Simulation summary

Calculations on the recoil ejection of SiF from the surface of initially bare Si(100), with buckled dimers (p(2×2)), then modified (added F: 5.1 per nm²) (kick along the outward normal to the group SiF as a whole, which has 3 Si-Si bonds to the surface and whose Si lies 1.51 Å below the highest atom, 1.18 nm² cell at 0 K, one trajectory after a recoil of 8.243 eV) with r2SCAN molecular dynamics yield a magnetic moment within the SiF's atomic spheres (at 109.4 fs) of 0.17 μB and a magnetic moment within the SiF's atomic spheres (at 135.55 fs) of 0.19 μB.